low-density a-InGaZnO4 model with ρ = 4.75 g·cm⁻³, O atom (neighbours Ga at 1.88 Å (which has 4 O), In at 2.07 Å (5 O), In at 2.12 Å (5 O); 2.76 Å from the defect) at an O vacancy holding one H (charge +1; as H on metal; the missing O was bonded to 2 Ga and 1 Zn; nearest metals Zn at 2.0 Å, Ga at 2.5 Å, Ga at 3.3 Å, In at 3.6 Å and In at 3.7 Å) by r²SCAN (remark: not checked against measurements; a learned potential made the glass; includes a lasting rearrangement of the glass; without the cell's charged background, about 0.2 eV higher per unit of positive charge; with the core hole its sign may differ) → O 1s binding energy shift without final-state effects, relative to the O average in the defect-free film 0.22 eV, ΔEB(O 1s, initial state) with respect to the same site in the defect-free cell -0.56 eV